According to HSE06, SrPdBr6 (space group R-3) (-1% uniaxial strain along [1-100]) has a calculated band gap of 1.8 eV.

At the rVV10 level, C2N2S (space group Pbca) shows a calculated band gap of 3.5 eV.

According to AM05, Nb3Ru (space group Pm-3n) has a calculated band gap of 0.0 eV.

At the HSE06 level, orthorhombic CaZrO3 shows a calculated band gap of 5.6 eV.